First-principles data

When InCo4NiSe8 [F-43m] is calculated with LDA, the DOS near E_F (about ±0.4 eV) is 0.583 states/eV per atom.
We ran PBEsol on TaTi3Si4C8 [R3m] (at 4 GPa) and found that its DOS near E_F (about ±0.4 eV) is 0.176 states/eV per atom.
We ran GFN1-xTB (tight binding) on trigonal MoNbSe4 [P-3m1] (remark: doubtful: it relaxed to a cell whose proportions differ from the given one's by over 8%) and found that its DOS near E_F (about ±0.4 eV) is 0.555 states/eV per atom.
When rhombohedral Ni4Ca4Si3Ge [R3] (+4.5% (0001) biaxial strain) is calculated with HSE06, the DOS near E_F (about ±0.4 eV) is 0.270 states/eV per atom, the strain energy per atom is 29.74 meV atom⁻¹ and the average in-plane normal stress (+ tensile, − compressive) is 5.058 GPa.
We ran HSE06 on orthorhombic CuAsTe [Pbcn] (at the lattice parameters of CuAsSe) and found that its DOS near E_F (about ±0.4 eV) is 0.159 states/eV per atom.
We ran TASK on cubic SeS2 [Pa-3] and found that its DOS near E_F (about ±0.4 eV) is 0.272 states/eV per atom.
We ran LDA on rhombohedral PdPt3Te8 [R-3m] and found that its DOS near E_F (about ±0.4 eV) is 0.379 states/eV per atom.
We ran PBEsol on μ-Nb6Co7 [R-3m] (at 15 GPa) and found that its DOS near E_F (about ±0.4 eV) is 1.199 states/eV per atom, its spin polarization P close to the Fermi level is -0.20 % and its highest spin magnetic moment among all atomic sites is 0.061 Bohr magnetons.